Simulation summary

| Formula | Case | Method | Remark | Result |
|---|---|---|---|---|
| gaseous Rh(OMe) | name: methoxorhodium | binary-encounter-Bethe (BEB) theory on G0W0 levels//ωB97X-D3(BJ) | not checked against measurements | k_ion (Maxwellian electrons, k_BT = 2 eV) 9.2e-16 m³/s; k_ion (Maxwellian electrons, k_BT = 3 eV) 5.4e-15 m³/s; k_ion (Maxwellian electrons, k_BT = 5 eV) 2.6e-14 m³/s; k_ion (Maxwellian electrons, k_BT = 10 eV) 1.1e-13 m³/s |
| gaseous Ni(CO)3(PH3) | name: tricarbonyl(phosphine)nickel | binary-encounter-Bethe (BEB) theory on G0W0 levels//ωB97X-D3(BJ) | not checked against measurements | k_ion (Maxwellian electrons, k_BT = 2 eV) 5.6e-16 m³/s; k_ion (Maxwellian electrons, k_BT = 3 eV) 3.6e-15 m³/s; k_ion (Maxwellian electrons, k_BT = 5 eV) 2.1e-14 m³/s; k_ion (Maxwellian electrons, k_BT = 10 eV) 1.1e-13 m³/s |
| gaseous TaF5(OH2) | name: aquapentafluorotantalum | binary-encounter-Bethe (BEB) theory on Hartree-Fock orbitals with an ωB97M-V threshold | not checked against measurements | k_ion (Maxwellian electrons, k_BT = 2 eV) 1.1e-17 m³/s; k_ion (Maxwellian electrons, k_BT = 3 eV) 2.5e-16 m³/s |
| gaseous MgCp(NEt2) | name: (cyclopentadienyl)(diethylamido)magnesium | binary-encounter-Bethe (BEB) theory on G0W0 levels//ωB97X-D3(BJ) | not checked against measurements | k_ion (Maxwellian electrons, k_BT = 2 eV) 1.4e-15 m³/s; k_ion (Maxwellian electrons, k_BT = 3 eV) 8.7e-15 m³/s; k_ion (Maxwellian electrons, k_BT = 5 eV) 4.8e-14 m³/s; k_ion (Maxwellian electrons, k_BT = 10 eV) 2.2e-13 m³/s |